Computed values

Co2NiPd intermetallic [#129] by MS1 -> net magnetic moment 1.2 μB per atom